Computed values

At the r²SCAN+SOC level, AuCu5 [P2/m] shows a DOS within ~0.4 eV of E_F of 0.292 states/eV per atom. According to SCAN+rVV10, LiO3 [Imm2] has a DOS within ~0.4 eV of E_F of 0.189 states/eV per atom.